First-principles data

| Formula | Case | Method | Remark | ε(+2/+1) above the valence band of orthorhombic-phase Hf0.5Zr0.5O2 [eV] | ε(+1/0) above the valence band of orthorhombic-phase Hf0.5Zr0.5O2 [eV] | ε(0/-1) above the valence band of orthorhombic-phase Hf0.5Zr0.5O2 [eV] | ε(-1/-2) above the valence band of orthorhombic-phase Hf0.5Zr0.5O2 [eV] |
|---|---|---|---|---|---|---|---|
| missing oxygen atom near the interface of o-Hf0.5Zr0.5O2(100) on a-SiO2 | 5.9 Å into the orthorhombic Hf0.5Zr0.5O2 from interface 1, at a site bonded to 1 Hf + 2 Zr | HISS | one site in one model; the same calculation in HSE06 missed its lab check | 4.25 | 4.74 | 5.80 | 5.95 |